Computed values

VW (Cmmm, orthorhombic) (+1% biaxial strain in the (001) plane) was studied in PBE (remark: doubtful: it includes the strain energy of another functional's geometry), where its energy relative to the unstrained cell equals -2.991 meV/atom.

Within PBE+D3, Mg3Zn4O7 (R3m) (remark: doubtful: it includes the strain energy of another functional's geometry) is found to have an energy of formation of -1.91 eV/atom.

Within PBE, Si$_2$GeSn (Pmma, orthorhombic) (-0.8% uniaxial strain along [100]) is found to have a volume of 24.7 Å³/atom.

Within PET-OMat-S (machine-learned potential), Ti5Nb2N7 (C2/m) is found to have an energy of formation of -1.54 eV/atom.

Within r2SCAN, BaGa$_2$ (P4/nmm, tetragonal) (remark: without LO-TO splitting) is found to have a top optical phonon of 174 cm-1.

Within r2SCAN, LiPdGa$_2$ (Fm-3m, cubic) (at 10 GPa) is found to have a calculated band gap of 0.00 eV.

Within PET-OMat-S (machine-learned potential), ZnO (P42/mnm) (-1.5% uniaxial strain along [100]) is found to have a lowest optical phonon at the zone centre (negative if imaginary) of 52.22 cm⁻¹.

MgZn$_7$O$_8$ (Pm, monoclinic) (+0.8% uniaxial strain along [010]) was studied in HSE06+D4, where its calculated band gap equals 2.65 eV.